First-principles data

## gas-phase reaction Al(iPr-amd)I2 → Al(iPr-amd)I + I, iPr-amd: N,N'-diisopropylacetamidinate
a collision-limit estimate on r²SCAN-D4//PBE0-D3(BJ) with Lindemann falloff results
remark: not checked against measurements
decadic logarithm of the maximum rate coefficient in s⁻¹ at 300 °C in 100 Pa of N$_2$: -14.8

## the gas-phase reaction cyclo[C(CH2CH3)CH2CH2CH2CH] → cyclo[C(CH2)CH2CH2CH2CH] + CH3
a collision-limit estimate on r²SCAN-D4//PBE0-D3(BJ) with Lindemann falloff results
remark: not checked against measurements
decadic logarithm of the maximum rate coefficient in s⁻¹ at 300 °C in 100 Pa of N$_2$: -5.9

## the gas-phase reaction CoCp2 → Co + [CH]1[CH][CH][CH]([CH]2[CH][CH][CH][CH]2)[CH]1
transition-state theory on CCSD(T)//PBE0-D3(BJ) with Lindemann falloff results
remark: the same calculation in ωB97M-V missed its lab check on main-group rates; the saddle lies below the separated products; a large T1 diagnostic; a ground state's spin is unsure; a bond opens before this saddle, over an unknown barrier; the products need a change of spin
decadic logarithm of the maximum rate coefficient in s⁻¹ at 300 °C in 100 Pa of N$_2$: -24.6

## gas-phase reaction SiBr(CH3)3 → Si(CH3)3 + Br
a collision-limit estimate on ωB97M-V//PBE0-D3(BJ) with Lindemann falloff results
remark: not checked against measurements
decadic logarithm of the maximum rate coefficient in s⁻¹ at 300 °C in 100 Pa of N$_2$: -21.4